{"formula": "ZrPt₃Si₃Ge", "sg": "Pm, monoclinic", "xc": "PBE", "volume [Å³ per atom]": 16.5}
{"formula": "Hf₅NbC₆", "sg": "C2/m, monoclinic", "case": "(001)-plane biaxial strain: -1.2%", "xc": "PET-OMAD-S (machine-learned potential)", "volume [Å³ per atom]": 11.8}